WC gives a lanthanum dopant on a barium site (La_Ba) in Ba2Cu3O8Y (P4/mmm) (1 out of 4) (remark: doubtful: it includes the strain energy of another functional's geometry) a substitution energy of -3.1 eV.
DFT (r2SCAN) gives a magnesium dopant on an aluminum site (Mg_Al) in Al2As6Ga3Sc (P31m) (1 out of 6) (remark: doubtful: it includes the strain energy of another functional's geometry) a substitution energy of 1.0 eV.
PBE+D3(BJ) gives Bi substituting for S (site 2 of 2) in WSeS (P-6m2) (1 in 12) a substitution energy of 2.9 eV.
r2SCAN+SOC gives a silver dopant on a platinum site (Ag_Pt) in NiPtSi2Ti2 (Pmn21) (1 out of 4) (remark: doubtful: it includes the strain energy of another functional's geometry) a substitution energy of 2.7 eV.
DFT (PBE) predicts that a tin dopant on a titanium site (Sn_Ti) in ordered Zr0.5Ti0.5N (R-3m) (1 out of 7) has a substitution energy of 6.1 eV.
DFT (PBE) predicts that a germanium dopant on a phosphorus site (Ge_P) in ordered TaAs0.5P0.5 (Imm2) (1 out of 9) has a substitution energy of 1.7 eV.
PET-OMAD-S (machine-learned potential) predicts that a bismuth dopant on a tellurium site (Bi_Te) (site 1 of 2) in ordered MoS0.5Se0.5Te (P3m1) (1 out of 8) (remark: doubtful: it includes the strain energy of another functional's geometry) has a substitution energy of 0.8 eV.
DFT (PBEsol) gives a bismuth dopant on a tin site (Bi_Sn) in Fe3Sn (P63/mmc) (1 out of 6) a substitution energy of 1.4 eV.
RPBE gives P substituting for N in TaMoN (P4/nmm) (1 in 8) (remark: doubtful: it includes the strain energy of another functional's geometry) a substitution energy of 2.9 eV.
DFT (PBEsol) predicts that a lead dopant on an aluminum site (Pb_Al) in AlGaO3 (P-1) (1 out of 6) has a substitution energy of 7.1 eV.
MACE-MPA-0 (machine-learned potential) gives Ca substituting for Sr in cubic SrTiO3 (Pm-3m) (1 in 8) (remark: doubtful: the cell's symmetry or starting geometry may have kept it from a lower structure) a substitution energy of 0.3 eV.
DFT (PBE) predicts that a cadmium dopant on an aluminum site (Cd_Al) in ordered Ga1.5Al0.5O3 (R3) (1 out of 4) has a substitution energy of 7.3 eV.
DFT (PBEsol) predicts that Cd substituting for Ga in YSc2Ga2N5 (R-3m) (1 in 6) has a substitution energy of 2.5 eV.
DFT (r2SCAN) gives an aluminum dopant on a silicon site (Al_Si) (site 2 of 4) in Ir2NiPtSi4 (Pm) (1 out of 16) a substitution energy of -0.1 eV.
DFT (PBEsol) gives As substituting for Pb in PbGe3 (P-4m2) (1 in 8) a substitution energy of -0.3 eV.
r2SCAN+SOC gives Al substituting for Hg in MgHgS2 (P-4m2) (1 in 8) (remark: doubtful: it includes the strain energy of another functional's geometry) a substitution energy of -1.4 eV.
PET-OMat-S (machine-learned potential) gives an indium dopant on a palladium site (In_Pd) in Co2PdPtSi2 (P-4m2) (1 out of 4) a substitution energy of 1.9 eV.
PET-OMat-S (machine-learned potential) gives a nickel substitutional (Ni_Ir) in hcp Ir (1 out of 36) a substitution energy of -0.1 eV.
DFT (PBEsol) predicts that a magnesium substitutional (Mg_Au) in body-centered cubic Au (1 out of 32) has a substitution energy of -1.5 eV.
DFT (PBE) gives a tungsten dopant on a tantalum site (W_Ta) (site 1 of 2) in LuO8ScTa2 (P2) (1 out of 4) (remark: doubtful: it includes the strain energy of another functional's geometry) a substitution energy of 3.7 eV.
PW91 predicts that Pb substituting for In in InCu3O2 (R-3m) (1 in 4) (remark: doubtful: it includes the strain energy of another functional's geometry) has a substitution energy of 0.5 eV.
DFT (PBEsol) gives an aluminum dopant on a zinc site (Al_Zn) in GaInO4Zn (R3m) (1 out of 4) a substitution energy of -2.8 eV.
DFT (PBEsol) gives a selenium dopant on a chlorine site (Se_Cl) in ClCrO4Sr2 (Pbcm) (1 out of 4) a substitution energy of 2.3 eV.
DFT (PBE) gives a cobalt dopant on a zinc site (Co_Zn) in Mg3NZn (R-3m) (1 out of 7) a substitution energy of 1.3 eV.
DFT (r2SCAN) predicts that O substituting for N (3-fold site) in Sr6GaN5 (P63/mcm) (1 in 10) has a substitution energy of -2.9 eV.
PBE+D3 gives Zn substituting for Cu in Cu2AlGaO4 (P-3m1) (1 in 8) (remark: doubtful: it includes the strain energy of another functional's geometry) a substitution energy of 0.3 eV.
SevenNet-l3i5 (machine-learned potential) predicts that a chlorine dopant on a sulfur site (Cl_S) (next to 3 In) in ordered In0.5Ga0.5S0.5Se0.5 (R3m) (1 out of 8) (remark: doubtful: it includes the strain energy of another functional's geometry) has a substitution energy of -0.4 eV.
DFT-LDA gives a scandium dopant on a titanium site (Sc_Ti) in SiTi (Cmmm) (1 out of 16) (remark: doubtful: it includes the strain energy of another functional's geometry) a substitution energy of 0.2 eV.
SevenNet-l3i5 (machine-learned potential) predicts that an arsenic dopant on a sulfur site (As_S) (3-fold site) in PbS2Zn (R3m) (1 out of 14) (remark: doubtful: it includes the strain energy of another functional's geometry) has a substitution energy of 1.5 eV.
DFT (PBE) gives a sulfur dopant on a nitrogen site (S_N) (site 2 of 4) in alpha-N4Si3 (1 out of 16) (remark: doubtful) a substitution energy of 5.8 eV.
PET-OMat-S (machine-learned potential) gives a tellurium dopant on a sulfur site (Te_S) (4-fold site) in CrCuS2 (R3m) (1 out of 14) a substitution energy of 1.4 eV.
DFT (PBE) predicts that a phosphorus dopant on a silicon site (P_Si) (site 4 of 6) in Ge5Si6Sn (P3m1) (1 out of 18) (remark: doubtful: it includes the strain energy of another functional's geometry) has a substitution energy of -0.1 eV.